Computed values

When Al4NPAs2 (space group R3m) is calculated with PET-OMAD-S (machine-learned potential), the average volume per atom is 18.9 A^3/atom.